Calculated properties

compound & case & functional & remark & log10(r(hydroxylated Si)/r(SiO₂)) at 150 °C & log10(r(hydroxylated Si)/r(SiO₂)) at 250 °C & log10(r(hydroxylated Si)/r(SiO₂)) at 350 °C \\
\hline
Si(100)-2×1 with mixed OH/H dimers (one OH and one H each, OH all on the same side of the row) vs a-SiO₂ (4.1 OH nm⁻²) & initial uptake of methoxo(methyl)bis(methylcyclopentadienyl)hafnium with no inhibitor, P_prec = 10 Pa & transition-state theory on optB88-vdW//r²SCAN+rVV10 (no better than guessing on published processes) & r2SCAN+rVV10 missed its lab check on sticking probabilities; first steps on ideal surfaces, not a film's selectivity; one patch of a glass that a learned potential made; the reference surface relaxed to a lower form; the slab has a lower form; this approach missed its lab check on selectivity & -0.4 & -1.8 & -2.8 \\